{"formula": "ordered Hf0.75Zr0.25O2", "sg": "C2/m, no. 12", "case": "V_Hf^{0} center (site 2 of 2), 36-atom cell", "xc": "PBEsol", "theoretical width of the largest electronic gap close to E_F [eV]": 3.780, "theoretical energy gap between occupied and unoccupied states [eV]": 0.000}
{"formula": "Mg5 O6 Zn1", "sg": "R32", "case": "boron substitutional on zinc, 1 in 4", "xc": "AM05", "theoretical width of the largest electronic gap close to E_F [eV]": 2.879, "theoretical energy gap between occupied and unoccupied states [eV]": 0.000}
{"formula": "Bi3O5", "sg": "P-1, no. 2", "case": "As_Bi center (site 1 of 4), 1 in 12", "xc": "HSE06", "theoretical width of the largest electronic gap close to E_F [eV]": 2.446, "theoretical energy gap between occupied and unoccupied states [eV]": 2.446}
{"formula": "β-Ga2Se3", "sg": "Cc", "case": "Rh substituting for Ga (site 1 of 2), 25% Rh", "xc": "HSE06", "theoretical width of the largest electronic gap close to E_F [eV]": 0.514, "theoretical energy gap between occupied and unoccupied states [eV]": 0.000, "expt.": "undoped Ga2Se3 (β, Cc): band gap 1.96 eV (300 K, indirect, electroabsorption)"}
{"formula": "Mg3CdZn3O7", "sg": "R3m", "xc": "GAM", "theoretical width of the largest electronic gap close to E_F [eV]": 1.036, "theoretical energy gap between occupied and unoccupied states [eV]": 1.036}
{"formula": "GaAl7P7As", "sg": "Cm, no. 8", "case": "Sn_Al center (site 1 of 7), 1 in 14", "xc": "r2SCAN+SOC", "theoretical width of the largest electronic gap close to E_F [eV]": 1.664, "theoretical energy gap between occupied and unoccupied states [eV]": 0.000}
{"formula": "MnSb2S4", "sg": "P-1, no. 2", "case": "Br_S center (site 2 of 4), 1 in 16", "xc": "B1WC", "remark": "not the ground state; doubtful: the moment doesn't fit the electron count, so bands are partly filled on this k-mesh", "theoretical width of the largest electronic gap close to E_F [eV]": 1.096, "theoretical energy gap between occupied and unoccupied states [eV]": 0.000, "total spin moment per cell [μ_B]": 20, "largest local magnetic moment (spin contribution) [μ_B]": 4.429, "expt.": "undoped MnSb2S4 (phase not stated): band gap 1.0 eV (600 to 750 K, thermal gap, electrical conductivity)"}
{"formula": "YSc4Al2N7", "sg": "C2/m, no. 12", "case": "Y_Sc^{0} center (site 1 of 2), 42-atom cell", "xc": "HSE06", "theoretical width of the largest electronic gap close to E_F [eV]": 1.493, "theoretical energy gap between occupied and unoccupied states [eV]": 1.493}
{"formula": "GaBAs2", "sg": "P3m1, no. 156", "xc": "HSE06", "theoretical width of the largest electronic gap close to E_F [eV]": 0.951, "theoretical energy gap between occupied and unoccupied states [eV]": 0.951}
{"formula": "ordered ZrS0.4Se1.6", "sg": "C2/m, no. 12", "case": "V_Se^{0} center (site 4 of 4), 30-atom cell", "xc": "vdW-DF", "remark": "doubtful: the moment doesn't fit the electron count, so bands are partly filled on this k-mesh", "theoretical width of the largest electronic gap close to E_F [eV]": 0.541, "theoretical energy gap between occupied and unoccupied states [eV]": 0.000}
{"formula": "NaBa4CuC2O10", "sg": "I-42m, no. 121", "case": "V_O^{0} center (site 1 of 3), 36-atom cell", "xc": "r2SCAN+rVV10", "remark": "doubtful", "theoretical width of the largest electronic gap close to E_F [eV]": 1.558}
{"formula": "1T-platinum disulphide", "case": "Fe_Pt center, 5.56% Fe", "xc": "r2SCAN+rVV10", "remark": "doubtful: the moment doesn't fit the electron count, so bands are partly filled on this k-mesh", "theoretical width of the largest electronic gap close to E_F [eV]": 0.503, "theoretical energy gap between occupied and unoccupied states [eV]": 0.000, "expt.": "undoped PtS2 (P-3m1): band gap 0.95 eV (layer-type structure)"}